Si: silicon with 3 B added and 4 Si removed, in charge state −2, structure c07990 by PBEsol => energy change from the start -0.05 eV
HfO2: monoclinic HfO2 with 1 O and 4 H added, in charge state +2, structure 77d4e1 by PBEsol => energy change from the start 0.10 eV
SiO2: α-quartz with 1 Al, 1 C and 3 H added, and 2 Si removed, in charge state −1, structure dd10b0 by r2SCAN meta-GGA => energy change from the start -0.33 eV
SiC: 4H-SiC with 1 C, 1 O and 1 P added, in charge state −1, structure 1e04e0 by PBEsol => energy change from the start -6.45 eV
GaN: GaN with 1 F, 1 O and 2 H added, and 1 Ga and 1 N removed, in charge state −1, structure 3847f9 by PBEsol => energy change from the start -5.69 eV
Cu: the Cu(100) surface with 1 O and 1 H added, structure 3a71d4 by PBEsol => energy change from the start -0.08 eV
alpha-phase Al2O3 in the −1 charge state with 1 more C, 1 more N, 1 more O and 2 fewer Al than the perfect crystal (geometry 679670) by PBEsol => energy change from the start -0.62 eV